compound & space group & case & method & remark & result \\
\hline
Mg₃ZnTi₂Si₂O₁₂ & P1 & - & r²SCAN & doubtful & conduction-band effective mass 3.65 m0 \\
RuPd3Ge2Si2 & P4mm & +0.75% biaxial strain in the (001) plane & r²SCAN & - & calculated band-gap energy 0.00 eV \\